Relaxed structures from a DFT study of an O vacancy near the interface of Al2O3 on In-terminated InAs(001)

They can include metastable forms and reference structures, such as a clean host or a free molecule. Learned potentials proposed many of the starting structures, and made any amorphous part.

A periodic cell (Al62As40H2In48O103), relaxed in r2SCAN:
255
Lattice="12.2171 0 0 0 12.2171 0 -0.1269 -0.2775 28.9809" pbc="T T T"
In 2.6 0.126 0.36
In 8.889 6.217 0.515
In 2.376 6.256 0.458
In 6.324 8.89 0.461
In 6.173 2.515 0.558
In 9.194 11.945 0.616
In 11.787 9.038 0.694
As 1.109 4.247 1.549
As 4.411 7.492 1.627
As 7.362 4.511 1.788
As 1.375 10.554 1.826
As 4.268 1.426 1.935
As 10.707 1.412 1.899
As 7.381 10.669 2.007
As 10.451 7.418 2.203
In 8.991 2.963 3.265
In 2.751 3.099 3.32
In 5.823 5.973 3.349
In 2.943 8.997 3.306
In 12.092 5.782 3.402
In 8.914 9.087 3.509
In 5.806 12.119 3.517
In 12.146 12.085 3.46
As 1.393 7.45 4.819
As 1.416 1.446 4.92
As 7.471 1.441 4.851
As 10.487 4.373 4.923
As 4.338 4.478 4.904
As 7.374 7.476 4.897
As 10.543 10.585 4.936
As 4.355 10.497 4.951
In 5.92 2.927 6.392
In 8.963 5.963 6.393
In 12.064 8.966 6.382
In 8.977 12.112 6.419
In 12.026 2.872 6.454
In 2.87 6.016 6.472
In 5.929 9.002 6.478
In 2.885 12.098 6.459
As 1.343 4.428 7.939
As 7.449 4.44 7.93
As 10.515 7.456 7.915
As 1.35 10.529 7.914
As 7.472 10.56 7.949
As 4.447 1.383 7.952
As 10.503 1.371 7.982
As 4.445 7.472 8.011
In 2.887 2.904 9.444
In 8.988 8.982 9.441
In 2.94 9.079 9.445
In 8.978 2.933 9.467
In 5.967 5.92 9.534
In 11.999 5.903 9.467
In 12.043 12.032 9.455
In 5.967 12.085 9.505
As 1.416 7.457 10.842
As 1.353 1.371 10.962
As 7.489 1.422 11.03
As 4.433 4.353 11.023
As 7.515 7.449 11.034
As 10.54 10.487 10.96
As 4.431 10.579 11.034
As 10.503 4.381 11.064
In 2.867 5.945 12.414
In -0.038 8.973 12.372
In 2.914 -0.048 12.52
In 12.026 2.794 12.544
In 5.935 8.963 12.505
In 9.043 12.057 12.452
In 5.953 2.878 12.627
In 9.066 5.975 12.612
As 1.355 10.585 13.94
As 7.465 10.575 13.927
As 1.366 4.398 13.976
As 10.816 7.441 13.951
As 4.31 7.466 13.973
As 10.613 1.177 14.145
As 4.449 1.307 14.204
As 7.429 4.5 14.172
In 9.231 9.143 15.171
In 8.721 2.521 15.275
In 3.173 3.231 15.423
In 2.885 9.18 15.479
In 0.003 5.896 15.608
In 5.732 5.952 15.62
H 8.28 7.686 15.742
In 11.976 11.68 15.707
In 5.894 11.786 15.703
O 7.19 1.253 15.977
O 4.681 10.034 16.2
O 11.019 9.877 16.282
O 4.023 4.904 16.481
O 6.352 7.505 16.924
O 10.985 5.134 16.973
O 1.422 6.622 17.068
O 1.245 0.032 17.172
O 8.218 9.82 17.244
O 2.359 2.634 17.268
O 8.981 2.621 17.327
Al 5.103 8.679 17.265
O 3.734 7.607 17.357
Al 3.065 5.967 17.538
Al 7.944 8.065 17.53
O 1.773 9.57 17.472
Al 7.286 1.3 17.731
O 11.503 1.725 17.671
O 9.757 7.76 17.669
Al 0.966 1.64 17.853
O 8.208 5.352 17.882
Al 9.837 6.001 17.858
Al 10.845 9.146 17.866
O 6.057 0.012 17.957
Al 1.468 8.01 18.18
Al 1.892 11.105 18.332
O 8.704 0.428 18.413
Al 8.294 3.741 18.477
Al 8.678 10.913 18.511
Al 10.034 1.713 18.59
O 6.781 2.789 18.62
O 5.659 9.546 18.658
O 10.436 10.595 18.803
Al 2.935 3.135 18.867
O 12.081 8.41 18.949
O 3.443 11.456 18.911
O 2.634 4.873 18.991
Al 5.11 11.181 18.967
O 5.509 5.177 19.318
O 7.555 7.742 19.283
O 1.641 2.082 19.536
O 10.05 5.95 19.608
O 2.369 7.369 19.55
O 9.316 3.042 19.764
Al 5.793 3.569 19.845
O 0.813 11.479 19.818
O 4.279 2.609 19.899
Al 6.433 6.493 19.852
O 8.05 10.244 19.988
Al 11.23 11.484 20.097
O 10.735 0.931 20.185
Al 6.603 9.117 20.187
O 11.644 3.39 20.458
Al 1.996 5.727 20.488
O 0.249 6.143 20.487
O 5.335 7.766 20.496
Al 11.147 5.01 20.564
Al 11.717 7.815 20.609
Al 3.622 7.862 20.67
O 5.58 10.76 20.779
Al 0.94 2.783 20.985
Al 9.135 6.602 21
O 9.963 8.149 21.092
Al 10.246 2.37 21.234
O 7.511 6.039 21.226
Al 1.586 -0.056 21.31
O 3.091 9.409 21.305
O 6.092 1.102 21.422
Al 4.367 1.584 21.404
O 6.645 3.602 21.382
O 3.346 0.087 21.498
Al 8.953 9.751 21.455
O 10.607 10.582 21.515
O 1.812 4.191 21.573
O 3.141 6.483 21.686
O 7.414 8.785 21.938
Al 4.12 10.711 21.939
O 0.874 1.386 22.04
O 10.118 5.378 21.99
O 0.398 8.287 22.012
O 8.91 1.601 22.105
Al 6.608 11.751 22.053
Al 7.299 2.277 22.365
O 0.9 10.95 22.389
O 8.237 11.185 22.421
Al 1.753 9.375 22.53
Al 7.034 5.051 22.627
O 3.932 2.534 22.743
O 11.06 3.005 22.91
O 5.325 5.125 23.014
Al 11.487 10.81 23.05
Al 4.073 6.369 23.168
O 5.371 11.2 23.166
Al 9.021 0.293 23.361
O 10.902 0.255 23.447
Al 1.669 4.485 23.356
O 4.912 7.86 23.447
Al 6.651 8.093 23.374
O 7.837 3.709 23.497
O 0.391 5.639 23.479
Al -0.074 1.685 23.594
Al 10.861 4.984 23.59
O 3.037 10.5 23.596
O 7.167 1.001 23.719
Al 4.493 3.753 23.771
Al 0.186 7.503 23.804
O 1.987 8.225 23.837
O 7.391 6.517 23.88
O 3.187 5.044 24.119
O 11.595 9.433 24.14
O 1.105 3.084 24.219
O 10.671 6.77 24.22
Al 4.236 11.484 24.434
O 6.724 9.168 24.854
O 8.943 11.574 24.917
O 5.553 3.081 25.001
Al 2.715 9.231 25.131
O 0.687 0.88 25.168
Al 8.358 3.628 25.153
O 10.035 4.229 25.15
O 4.524 0.766 25.251
Al 6.378 1.318 25.297
Al 7.568 10.58 25.462
Al 7.34 6.421 25.686
O 0.512 7.677 25.674
O 4.309 10.265 25.698
Al 1.294 2.453 25.852
Al 10.423 6.974 25.93
Al 12.017 9.338 25.879
O 7.951 2.107 26.005
Al 5.288 8.64 25.971
O 1.491 10.208 26.012
O 3.582 7.961 26.056
O 7.346 4.7 26.153
O 5.765 6.965 26.222
O 6.512 11.827 26.158
O 8.731 7.229 26.331
O 11.427 10.959 26.347
Al 0.728 11.812 26.381
Al 9.776 11.327 26.48
Al 5.795 3.867 26.583
O 2.76 2.476 26.674
Al 3.956 6.314 26.664
Al 4.069 1.465 26.846
Al 10.841 4.094 26.771
O 11.439 5.749 26.83
O 8.539 10.084 26.825
O 0.05 3.091 26.891
O 10.77 8.451 26.894
Al 0.727 6.689 27.099
Al 5.173 11.068 27.079
O 4.683 4.903 27.294
O 2.308 5.941 27.261
O 5.565 2.279 27.397
O 9.748 0.369 27.629
Al 8.72 1.785 27.614
O 5.679 9.479 27.578
Al 9.126 8.675 27.706
O 4.049 -0.053 27.811
O 9.877 3.072 27.82
O 1.003 0.4 27.924
H 9.398 5.369 28.019
In 11.879 2.022 28.736
O 0.739 7.399 28.705
O 7.971 7.795 28.77
O 7.707 1.208 28.917
O 9.976 9.802 28.939

A periodic cell (Al62As40H2In48O103), relaxed in r2SCAN:
255
Lattice="12.2171 0 0 0 12.2171 0 -0.1269 -0.2775 28.9809" pbc="T T T"
In 2.693 0.262 0.369
In 6.406 3.061 0.534
In 6.249 8.787 0.47
In 8.926 6.184 0.588
In 11.862 9.175 0.562
In 9.06 11.979 0.579
As 1.304 4.106 1.442
As 4.419 7.217 1.526
As 4.519 1.565 1.811
As 1.496 10.602 1.791
As 10.703 1.297 1.932
As 7.376 10.583 1.994
As 10.627 7.458 2.087
As 7.69 4.557 2.241
In 0.063 5.801 3.229
In 3.032 8.901 3.15
In 2.898 2.975 3.297
In 5.904 6.007 3.429
In 9.015 9.037 3.43
In 5.853 12.148 3.419
In 9.241 2.901 3.486
In 0.04 12.045 3.457
As 1.509 7.428 4.776
As 4.436 10.452 4.849
As 1.504 1.417 4.934
As 7.553 1.374 4.875
As 4.407 4.44 4.919
As 7.484 7.516 4.935
As 10.614 10.546 4.908
As 10.775 4.426 4.95
In 9.089 5.948 6.339
In 12.153 8.936 6.336
In 6.016 2.907 6.384
In 2.983 12.023 6.397
In 9.065 12.067 6.426
In -0.021 2.879 6.501
In 2.96 5.995 6.462
In 6.016 9.053 6.453
As 4.521 1.34 7.924
As 7.56 4.436 7.899
As 10.607 7.443 7.909
As 1.429 10.503 7.89
As 10.593 1.373 7.961
As 1.469 4.434 8.006
As 4.537 7.487 7.98
As 7.549 10.559 7.989
In 9.08 8.969 9.445
In 3.015 9.062 9.431
In 12.119 12.019 9.427
In 3.002 2.866 9.461
In 9.056 2.917 9.457
In 6.053 5.92 9.492
In 12.073 5.9 9.488
In 6.038 12.095 9.524
As 1.487 7.459 10.846
As 1.421 1.35 10.965
As 7.554 1.44 11.045
As 4.533 4.349 11.011
As 7.582 7.444 11.022
As 10.615 10.5 10.96
As 4.483 10.582 11.034
As 10.561 4.371 11.075
In 2.937 5.923 12.394
In 0.025 8.973 12.372
In 6.003 8.97 12.501
In 9.098 12.058 12.458
In 2.966 -0.064 12.557
In 12.102 2.792 12.556
In 9.111 5.971 12.625
In 6.015 2.889 12.659
As 4.358 7.469 13.929
As 10.847 7.467 13.937
As 7.496 10.609 13.926
As 1.416 4.417 13.982
As 1.41 10.555 13.974
As 10.655 1.192 14.159
As 4.47 1.349 14.226
As 7.469 4.515 14.204
In 9.242 9.155 15.171
In 8.78 2.552 15.337
In 3.178 3.254 15.494
In 2.919 9.121 15.532
In 0.021 5.925 15.598
In 5.726 5.975 15.635
H 8.311 7.692 15.711
In 12.013 11.675 15.717
In 5.913 11.824 15.718
O 7.224 1.286 15.981
O 4.721 10.056 16.137
O 11.031 9.889 16.275
O 4.014 4.957 16.516
O 10.963 5.156 16.917
O 6.384 7.548 16.874
O 1.419 6.677 17.057
O 1.209 0.058 17.203
O 3.769 7.659 17.223
Al 5.15 8.731 17.233
O 8.252 9.838 17.227
O 2.341 2.633 17.313
O 8.969 2.658 17.383
Al 7.956 8.085 17.541
O 1.774 9.598 17.505
Al 3.064 6.04 17.599
Al 7.281 1.339 17.745
O 9.761 7.769 17.669
O 11.472 1.754 17.759
Al 9.83 6.001 17.849
O 6.044 0.046 17.93
Al 0.934 1.659 17.924
O 8.195 5.366 17.866
Al 10.816 9.185 17.871
Al 1.405 8.045 18.194
O 8.681 0.455 18.431
Al 1.878 11.138 18.371
Al 8.261 3.776 18.531
Al 8.673 10.942 18.51
O 5.649 9.595 18.637
Al 10.001 1.742 18.68
O 6.757 2.805 18.654
O 10.439 10.651 18.786
Al 2.919 3.142 18.914
O 3.439 11.514 18.9
O 2.617 4.878 19.007
O 12.051 8.45 18.959
Al 5.108 11.233 18.987
O 5.506 5.171 19.344
O 7.513 7.764 19.253
O 2.43 7.34 19.446
O 1.608 2.127 19.599
O 10.045 5.92 19.596
O 9.261 3.063 19.825
O 0.789 11.536 19.842
O 4.264 2.601 19.921
Al 5.779 3.562 19.913
Al 6.423 6.509 19.851
O 8.053 10.228 19.953
Al 11.199 11.514 20.126
Al 6.581 9.155 20.184
O 10.648 0.943 20.273
O 0.24 6.177 20.423
O 11.59 3.371 20.535
Al 1.968 5.73 20.497
O 5.308 7.786 20.46
Al 11.163 5.012 20.571
Al 11.672 7.833 20.611
Al 3.603 7.88 20.643
O 5.571 10.812 20.759
Al 9.153 6.575 21.012
Al 0.904 2.808 21.068
O 9.927 8.144 21.063
O 7.525 6.029 21.18
O 3.031 9.421 21.244
Al 10.133 2.39 21.34
Al 1.536 -0.041 21.375
Al 8.924 9.754 21.442
O 3.294 0.089 21.547
Al 4.245 1.628 21.479
O 6.592 3.601 21.465
O 10.595 10.56 21.504
O 5.938 1.145 21.635
O 1.716 4.27 21.624
O 3.093 6.52 21.677
O 7.381 8.792 21.914
Al 4.108 10.696 21.886
O 10.163 5.404 21.992
O 0.353 8.286 22.003
O 0.834 1.403 22.114
O 8.797 1.651 22.247
Al 6.598 11.829 22.245
O 0.847 10.942 22.403
O 8.246 11.165 22.388
Al 1.717 9.365 22.527
Al 7.13 2.33 22.641
O 3.595 2.74 22.627
Al 7.045 5.091 22.61
O 5.291 5.213 22.919
O 11.028 3.025 23.008
Al 4.067 6.457 23.137
Al 11.437 10.8 23.06
O 5.334 11.036 23.166
Al 8.988 0.243 23.417
Al 1.693 4.506 23.44
O 4.868 7.954 23.367
Al 6.613 8.148 23.366
O 10.867 0.246 23.478
O 8.041 3.887 23.458
Al 4.593 3.737 23.567
Al 10.817 4.949 23.632
O 0.374 5.628 23.561
O 2.966 10.416 23.563
Al 12.099 1.691 23.671
O 7.185 0.712 23.772
O 7.342 6.556 23.821
Al 0.12 7.486 23.831
O 1.911 8.181 23.818
O 5.901 2.762 24.124
O 11.533 9.43 24.143
O 10.598 6.734 24.238
O 1.118 3.112 24.312
O 3.263 5.183 24.292
Al 4.173 11.359 24.402
O 6.664 9.116 24.911
O 4.263 0.717 25.036
O 8.943 11.425 24.953
Al 2.605 9.195 25.123
Al 8.315 3.639 25.15
O 0.591 0.926 25.278
Al 6.318 1.344 25.253
O 10 4.252 25.258
Al 7.483 10.559 25.498
Al 7.216 6.359 25.607
O 0.412 7.677 25.672
O 4.213 10.172 25.7
O 8.039 2.068 25.931
Al 1.241 2.487 25.949
Al 10.278 6.951 25.938
Al 11.936 9.329 25.886
O 5.575 6.808 26.002
O 3.442 7.869 25.971
Al 5.16 8.528 25.962
O 1.422 10.224 25.995
O 7.145 4.627 26.089
O 6.354 11.787 26.116
Al 3.679 6.101 26.163
O 8.575 7.138 26.353
O 11.38 10.939 26.434
Al 0.667 11.809 26.45
Al 3.975 1.392 26.636
O 5.503 2.239 26.644
Al 9.712 11.245 26.554
O 2.68 2.442 26.845
O 10.577 8.491 26.792
Al 10.795 4.13 26.861
O 0.032 3.153 27.011
O 2.102 5.758 27.014
O 11.293 5.816 26.974
O 8.365 10.112 26.956
Al 0.641 6.728 27.133
Al 5.081 10.977 27.069
Al 5.864 3.896 27.166
O 4.423 4.884 27.256
O 9.699 0.352 27.648
Al 8.688 1.787 27.59
O 5.549 9.365 27.59
O 3.983 -0.061 27.715
Al 9.037 8.682 27.749
O 9.891 3.033 27.913
O 0.933 0.395 28.023
H 9.021 5.203 28.028
O 0.783 7.721 28.507
In 11.774 1.994 28.77
In 2.931 5.061 28.847
O 7.661 1.28 28.917
O 7.963 7.766 28.859
O 9.949 9.838 28.928

A periodic cell (Al62As40H2In48O103), relaxed in r2SCAN:
255
Lattice="12.2171 0 0 0 12.2171 0 -0.1269 -0.2775 28.9809" pbc="T T T"
O 8.162 8.154 0.007
In 2.649 0.446 0.261
In 6.262 8.841 0.476
In 8.922 6.251 0.624
In 11.913 9.235 0.749
In 9.308 11.809 0.809
In 6.059 3.327 0.981
As 1.459 4.341 1.342
As 4.397 7.371 1.553
As 1.519 10.786 1.8
As 4.454 1.513 1.9
As 10.728 1.462 1.884
As 7.369 10.645 2.03
As 10.597 7.504 2.163
As 7.64 4.759 2.355
In 0.109 5.862 3.24
In 3.008 9.037 3.173
In 2.842 3.084 3.29
In 5.923 -0.016 3.539
In 9.184 2.95 3.499
In 5.816 6.2 3.53
In 8.986 9.096 3.508
In -0.001 12.176 3.475
As 1.506 7.521 4.783
As 1.486 1.519 4.944
As 4.371 4.51 4.926
As 10.744 4.499 4.915
As 4.428 10.534 4.888
As 10.622 10.62 4.918
As 7.56 1.461 4.953
As 7.464 7.607 5.025
In 5.975 2.989 6.419
In 9.088 5.995 6.372
In 12.15 8.998 6.355
In 2.967 12.115 6.416
In 12.149 2.962 6.502
In 2.928 6.066 6.476
In 5.984 9.142 6.526
In 9.084 12.117 6.464
As 4.511 1.398 7.948
As 7.553 4.482 7.914
As 10.608 7.495 7.92
As 1.43 10.563 7.894
As 10.603 1.425 7.981
As 1.448 4.49 8.005
As 4.522 7.525 7.999
As 7.557 10.621 8.02
In 3 9.105 9.433
In 12.124 12.06 9.436
In 6.028 -0.08 9.541
In 2.976 2.917 9.463
In 9.041 2.947 9.462
In 12.064 5.944 9.499
In 6.048 5.957 9.5
In 9.072 9 9.457
As 1.492 7.492 10.856
As 1.425 1.377 10.965
As 4.541 4.37 11.007
As 7.583 7.462 11.029
As 10.62 10.527 10.956
As 4.49 10.592 11.038
As 7.565 1.451 11.058
As 10.56 4.39 11.064
In 2.968 5.957 12.377
In 0.022 9.004 12.368
In 2.96 -0.059 12.53
In 12.084 2.795 12.534
In 5.997 8.967 12.498
In 9.114 12.068 12.467
In 6.016 2.892 12.644
In 9.104 5.965 12.607
As 1.446 4.413 13.914
As 10.845 7.465 13.909
As 7.515 10.584 13.923
As 4.398 7.448 13.967
As 1.426 10.56 13.971
As 10.691 1.176 14.164
As 4.478 1.323 14.202
As 7.496 4.48 14.194
In 9.23 9.099 15.163
In 8.8 2.51 15.309
In 3.16 3.212 15.428
In 0.048 5.906 15.502
In 2.933 9.112 15.503
In 5.766 5.89 15.635
H 8.259 7.639 15.704
In 12.013 11.628 15.715
In 5.902 11.784 15.661
O 7.243 1.227 15.954
O 4.741 9.996 16.177
O 11.022 9.847 16.273
O 4.02 4.881 16.494
O 10.972 5.028 16.745
O 1.404 6.618 17.037
O 6.388 7.402 16.995
O 1.237 0.001 17.214
O 2.274 2.606 17.244
Al 5.168 8.632 17.223
O 3.766 7.594 17.253
O 8.305 9.702 17.277
O 8.999 2.568 17.369
Al 3.052 5.977 17.52
O 1.767 9.547 17.476
O 9.801 7.654 17.606
Al 7.991 7.947 17.553
Al 7.288 1.255 17.705
O 8.205 5.273 17.739
Al 9.86 5.877 17.688
O 11.453 1.628 17.775
Al 10.791 9.122 17.85
O 6.042 -0.021 17.908
Al 0.917 1.601 17.891
Al 1.395 7.996 18.158
O 8.66 0.372 18.442
Al 1.884 11.067 18.366
Al 8.282 3.711 18.472
Al 8.671 10.86 18.517
O 6.778 2.739 18.597
O 5.775 9.497 18.592
Al 9.978 1.653 18.676
Al 2.888 3.101 18.821
O 10.43 10.585 18.798
O 12.047 8.419 18.943
Al 5.137 11.104 18.916
O 3.463 11.354 18.912
O 2.63 4.84 18.959
O 5.516 5.084 19.338
O 10.026 5.791 19.439
O 7.659 7.576 19.357
O 2.382 7.331 19.454
O 1.598 2.103 19.561
O 4.261 2.457 19.736
O 9.199 2.978 19.828
Al 5.741 3.453 19.793
Al 6.378 6.426 19.886
O 0.795 11.475 19.859
O 8.044 10.162 19.974
Al 11.204 11.46 20.114
Al 6.588 9.08 20.197
O 10.625 0.883 20.287
Al 1.967 5.701 20.425
O 0.235 6.156 20.373
O 5.302 7.742 20.375
O 11.567 3.36 20.482
Al 11.14 5.012 20.525
Al 3.597 7.828 20.613
Al 11.673 7.797 20.589
Al 9.033 6.604 20.7
O 5.544 10.646 20.724
O 9.914 8.118 20.949
Al 0.885 2.789 21.022
Al 4.279 1.45 21.266
Al 10.131 2.36 21.309
O 7.459 5.995 21.258
O 2.982 9.328 21.287
Al 1.513 -0.093 21.391
O 5.983 0.874 21.443
Al 8.966 9.675 21.427
O 3.283 -0.016 21.496
O 6.339 3.368 21.466
O 10.642 10.482 21.497
O 1.692 4.258 21.587
O 3.165 6.415 21.58
O 10.13 5.563 21.84
Al 4.084 10.595 21.861
O 0.305 8.238 22.044
O 7.329 8.792 21.961
O 0.812 1.378 22.076
Al 6.637 11.57 22.153
O 8.801 1.625 22.277
Al 7.105 1.985 22.398
O 8.338 11.076 22.391
O 3.837 2.612 22.459
O 0.848 10.894 22.454
Al 1.685 9.305 22.552
O 10.92 2.989 22.916
Al 5.177 3.539 22.895
Al 7.162 5.546 22.922
O 5.362 5.244 23.089
Al 4.033 6.413 23.111
Al 11.421 10.771 23.07
O 5.358 10.859 23.111
O 4.774 7.956 23.221
Al 1.481 4.658 23.347
Al 8.981 0.176 23.462
O 10.844 0.202 23.472
O 8.44 4.506 23.457
Al 10.42 5.002 23.543
O 0.101 5.695 23.478
Al 6.444 8.367 23.462
Al 12.043 1.734 23.609
O 2.995 10.487 23.572
O 7.122 0.508 23.666
Al 12.058 7.516 23.772
O 6.423 2.808 23.906
O 1.863 8.262 23.962
O 7.2 6.865 24.098
O 1.046 3.183 24.159
O 2.777 5.678 24.16
O 11.496 9.38 24.177
O 10.396 6.814 24.277
Al 4.289 11.435 24.346
O 4.451 0.84 24.828
Al 8.293 3.706 25.004
O 6.448 9.267 25.02
O 8.894 11.468 25.044
Al 6.427 1.362 25.139
Al 2.65 9.526 25.113
O 0.533 1.032 25.21
O 10.022 4.239 25.274
Al 2.255 6.872 25.43
Al 7.426 10.608 25.584
O 0.499 7.542 25.723
O 8.152 2.093 25.755
Al 1.252 2.614 25.806
O 4.131 10.444 25.783
Al 7.159 6.507 25.885
O 3.406 8.118 25.921
Al 11.912 9.389 25.93
O 7.188 4.704 26.049
Al 10.228 6.923 25.998
O 1.307 10.332 25.97
O 6.387 11.916 26.176
Al 5.094 8.61 26.28
Al 4.034 1.592 26.398
O 5.562 2.396 26.363
Al 0.546 11.941 26.405
O 11.262 11.048 26.455
O 2.758 2.65 26.552
O 8.61 7.177 26.551
O 5.762 7.079 26.667
Al 9.578 11.294 26.711
Al 10.853 4.102 26.808
O 10.655 8.467 26.789
O 0.184 3.342 26.949
O 2.037 5.892 26.943
O 8.33 10.027 26.962
O 11.182 5.819 27.081
Al 5.045 11.219 27.115
Al 6.247 3.728 27.225
Al 0.491 6.686 27.356
Al 8.649 1.984 27.51
O 3.991 0.27 27.631
O 9.079 0.318 27.836
O 10.086 2.916 27.845
Al 9.079 8.658 27.765
O 5.412 9.642 27.759
O 0.906 0.548 27.918
H 8.937 5.073 28.159
O 7.29 2.752 28.307
O 5.07 4.304 28.394
O 0.748 7.778 28.603
In 3.188 5.278 28.679
In 12.039 2.26 28.843
O 10.07 9.884 28.837
